DFT results

SCAN gives La2CdCuSi2 (P-6m2) a DOS within ~0.2 eV of E_F of 0.704 states/eV per atom.

r²SCAN+SOC gives PtSr2Zn (Amm2, no. 38) a DOS within ~0.2 eV of E_F of 0.552 states/eV per atom and an average band velocity magnitude at E_F of 4.427 10⁵ m/s.